Calculated properties

With r²SCAN with semicore states, we obtain for a Zn atom (bonded to 4 O at 1.92 to 2.04 Å) in amorphous phase of InGaZnO<sub>4</sub> (270 K/ps quench) (defect-free, quenched sample 6) (remark: such values missed their lab check; a learned potential made the glass) a ⁶⁷Zn quadrupole coupling C_Q (eQV_zz/h) of 30.4 MHz.